Q: What does B3LYP give for Ba2SrTi3O9 (space group Pm)?
A: The calculated smallest direct gap is 4.218 eV.